DFT results

| Formula | Space group | System | experiment | Functional | Result |
|---|---|---|---|---|---|
| Ge3 N8 Si3 | R-3m | +1.5% biaxial strain in (0001), no Poisson relaxation | - | SevenNet-0 (machine-learned potential) | strain energy per atom 9.024 meV atom⁻¹; mean in-plane stress (negative in compression) 9.936 GPa |
| Br2 P1 Rb5 | P4/mmm | - | - | PBEsol+D3(BJ) | computed lowest direct bandgap 0.597 eV |
| ZrSn3Se8 (zirconium tin selenide) | P-3m1 | under uniaxial strain of +3% in the [1-100] direction | - | PBE+D3(BJ) | strain energy per atom 5.096 meV atom⁻¹; stress along the uniaxial loading direction (positive for tension) 2.222 GPa |
| HfSn3O8 (hafnium tin oxide) | Cmmm | under an applied pressure of 3 GPa | - | DFT (PBEsol) | hole effective mass mh* harmonically averaged over directions 0.992 mₑ |
| 8H-SiC | - | under uniaxial strain of -0.8% in the [1-100] direction | unstrained SiC (cubic, F-43m): smallest direct gap 6.0 eV (300 K) | DFT (PBE) | computed lowest direct bandgap 2.839 eV |
| Ba2 Nb1 Sb1 Te6 | P-3m1 | under an applied pressure of 2 GPa | - | revPBE | computed energy band gap 0.00 eV |
| As1 C1 Cs1 Lu1 Sc1 | P4mm | - | - | DFT (PBEsol) | unit-cell parameter a 4.505 angstrom; c lattice constant 14.89 angstrom; D_calc 4.834 g/cm3; average nearest-neighbor distance ⟨dNN⟩ 2.608 angstrom |
| La2PtO4 (lanthanum platinum oxide) | I4/mmm | under an applied pressure of 2 GPa | - | PET-OMat-S (machine-learned potential) | volume per atom 15.0 Å3/atom |